First-principles data

CdIn2TeSSe2 (P1) was studied in DFT-PBEsol (remark: doubtful), where its one-third of the trace of the high-frequency dielectric tensor equals 8.275 and its zero-frequency electronic refractive index (directional average) equals 2.877.
Within DFT-PBEsol, MgAgAuGeS4 (I-4) (remark: doubtful) is found to have a one-third of the trace of the high-frequency dielectric tensor of 8.406 and a zero-frequency electronic refractive index (directional average) of 2.899.